We ran DFT-r2SCAN on tetragonal Mg5La2Sc (100) (space group I4/mmm, tetragonal) (7.5 Å slab) (remark: doubtful: the cell's symmetry or starting geometry may have kept it from a lower structure) and found that its average DOS within approximately ±0.2 eV of the Fermi level is 1.132 states/eV per atom.
We ran optB88-vdW on a freestanding sheet of monoclinic PdSnSe3 (space group P21/m, monoclinic) (2-layer stack) (remark: doubtful: the k-mesh, or the interpolation on it, may be too coarse) and found that its average DOS within approximately ±0.2 eV of the Fermi level is 0.372 states/eV per atom.
When monoclinic Zn2Ga2Al3 (100) (space group C2/m, monoclinic) (22.8 Å slab) is calculated with DFT-PBEsol, the average DOS within approximately ±0.2 eV of the Fermi level is 0.370 states/eV per atom.
When a slab cut parallel to the (10-10) plane of Sr2Zn6Ga3 (around 13 Å in thickness, indices relative to the ordered structure's axes, outermost Ga exchanged for In) is calculated with DFT (LDA), the average DOS within approximately ±0.2 eV of the Fermi level is 0.393 states/eV per atom.
We ran DFT-PBEsol on tetragonal WFe2Al (110) (space group P4/mmm, tetragonal) (4.0 Å slab) and found that its average DOS within approximately ±0.2 eV of the Fermi level is 0.994 states/eV per atom, its spin polarization around the Fermi energy is -30.55 % and its maximum spin magnetic moment on a single atom is 0.469 Bohr magnetons.
When rhombohedral CuGePSe (space group R3m, rhombohedral) is calculated with DFT-r2SCAN, the average DOS within approximately ±0.2 eV of the Fermi level is 0.130 states/eV per atom.
We ran DFT-PBEsol on orthorhombic Mn3B4 (100) (space group Immm, orthorhombic) (4.4 Å slab) (remark: doubtful) and found that its average DOS within approximately ±0.2 eV of the Fermi level is 0.739 states/eV per atom, its spin polarization around the Fermi energy is -30.08 % and its maximum spin magnetic moment on a single atom is 2.650 Bohr magnetons.
We ran r2SCAN+SOC on trigonal AgCuAl3 (11-20) (space group P-3m1, trigonal) (8.4 Å slab) and found that its average DOS within approximately ±0.2 eV of the Fermi level is 0.316 states/eV per atom.
When a slab cut parallel to the (001) plane of Pt4NiCu4 (thickness ≈ 7 Å, indices referred to the ordered cell) is calculated with optPBE-vdW, the average DOS within approximately ±0.2 eV of the Fermi level is 1.040 states/eV per atom.
When tetragonal SrRhGa (101) (space group P4/nmm, tetragonal) (3.7 Å slab) is calculated with r2SCAN+SOC (remark: doubtful), the average DOS within approximately ±0.2 eV of the Fermi level is 0.467 states/eV per atom.
When a slab cut parallel to the (010) plane of Mg2Zn3Al2 (around 10 Å in thickness, indices relative to the ordered structure's axes, outermost Mg exchanged for Hg) is calculated with DFT-HSE06, the average DOS within approximately ±0.2 eV of the Fermi level is 0.329 states/eV per atom.
We ran HSE12s on the (100) surface of Pd4Au3Sn (space group I4/mmm) (4.2 Å film) (remark: doubtful) and found that its average DOS within approximately ±0.2 eV of the Fermi level is 0.399 states/eV per atom.
We ran BEEF-vdW on cubic SrLaAuGe (space group F-43m, cubic) and found that its average DOS within approximately ±0.2 eV of the Fermi level is 0.132 states/eV per atom.
We ran r2SCAN+SOC on tetragonal La2Sb (101) (space group P4/nmm, tetragonal) (12.3 Å slab) (remark: doubtful) and found that its average DOS within approximately ±0.2 eV of the Fermi level is 1.155 states/eV per atom.
We ran DFT-r2SCAN on tetragonal Nb6MoRu (100) (space group I4/mmm, tetragonal) (11.3 Å slab) and found that its average DOS within approximately ±0.2 eV of the Fermi level is 0.859 states/eV per atom.
We ran BEEF-vdW on RuCo3Cu (space group R3m) and found that its average DOS within approximately ±0.2 eV of the Fermi level is 1.123 states/eV per atom, its spin polarization around the Fermi energy is -35.35 % and its maximum spin magnetic moment on a single atom is 1.687 Bohr magnetons.
We ran r2SCAN+rVV10 on YNi2Sb2 (space group P4/nmm) and found that its average DOS within approximately ±0.2 eV of the Fermi level is 0.393 states/eV per atom.
When the (100) surface of Ta4Pt (space group I4/m) (7.1 Å film) is calculated with TM, the average DOS within approximately ±0.2 eV of the Fermi level is 0.834 states/eV per atom.
We ran DFT-HSE06 on hexagonal Hf2ZnC (10-10) (space group P63/mmc, hexagonal) (11.2 Å slab) and found that its average DOS within approximately ±0.2 eV of the Fermi level is 0.458 states/eV per atom.
We ran DFT-HSE06 on monoclinic Sc2W2C3 (001) (space group C2/m, monoclinic) (15.5 Å slab) and found that its average DOS within approximately ±0.2 eV of the Fermi level is 0.331 states/eV per atom.
We ran DFT-r2SCAN on tetragonal GdCo2B2 (100) (space group I4/mmm, tetragonal) (8.8 Å slab) (remark: doubtful) and found that its average DOS within approximately ±0.2 eV of the Fermi level is 0.455 states/eV per atom, its spin polarization around the Fermi energy is -4.29 % and its maximum spin magnetic moment on a single atom is 7.202 Bohr magnetons.
When rhombohedral La2AsTe (11-20) (space group R-3m, rhombohedral) (11.0 Å slab) is calculated with PBEsol+SOC, the average DOS within approximately ±0.2 eV of the Fermi level is 0.479 states/eV per atom.
When hexagonal InSnSb (space group P63mc, hexagonal) is calculated with DFT (LDA), the average DOS within approximately ±0.2 eV of the Fermi level is 0.413 states/eV per atom.
When a slab cut parallel to the (110) plane of TiTaMnIr (about 9 Å thick, with cobalt in place of the outermost iridium) is calculated with DFT-r2SCAN (remark: doubtful), the average DOS within approximately ±0.2 eV of the Fermi level is 0.587 states/eV per atom, the spin polarization around the Fermi energy is -45.18 % and the maximum spin magnetic moment on a single atom is 2.606 Bohr magnetons.
We ran DFT-r2SCAN on rhombohedral BaCa2Mg2In2 (space group R-3m, rhombohedral) and found that its average DOS within approximately ±0.2 eV of the Fermi level is 0.357 states/eV per atom.
We ran MS-B86bl on the (100) surface of Np (space group P4/nmm) (4.6 Å film) and found that its average DOS within approximately ±0.2 eV of the Fermi level is 3.667 states/eV per atom.
We ran DFT-PBEsol on the (100) surface of CuZrP2 (space group P4/nmm) (7.1 Å film) and found that its average DOS within approximately ±0.2 eV of the Fermi level is 0.422 states/eV per atom.
We ran DFT (LDA) on orthorhombic MgCoAs (010) (space group Pnma, orthorhombic) (9.8 Å slab) and found that its average DOS within approximately ±0.2 eV of the Fermi level is 0.665 states/eV per atom.
We ran rev-vdW-DF2 on hexagonal Au2Bi3 (space group P63/mmc, hexagonal) (remark: doubtful) and found that its average DOS within approximately ±0.2 eV of the Fermi level is 0.462 states/eV per atom.
We ran HSE12s on tetragonal MnFe3Ni2 (110) (space group P4mm, tetragonal) (8.0 Å slab) and found that its average DOS within approximately ±0.2 eV of the Fermi level is 0.226 states/eV per atom, its spin polarization around the Fermi energy is 2.16 % and its maximum spin magnetic moment on a single atom is 4.228 Bohr magnetons.
When a slab cut parallel to the (11-20) plane of YScAu2Ga2 (about 9 Å thick, with copper in place of the outermost gold) is calculated with HISS+SOC, the average DOS within approximately ±0.2 eV of the Fermi level is 0.328 states/eV per atom.
When orthorhombic CaAuInGa (space group Cmc21, orthorhombic) is calculated with r2SCAN-L, the average DOS within approximately ±0.2 eV of the Fermi level is 0.323 states/eV per atom.